Ni(CH₃N(CH₂)CH₂CH(CH₃)O) fragment adsorbed on the (111) surface of nickel by rev-vdW-DF2 -> intra-adsorbate C–O bond length 1.43 Å